Computed values

- trigonal SrAg₂Se₂ in P-3m1: DFT-r2SCAN formation energy per atom -1.0 eV atom⁻¹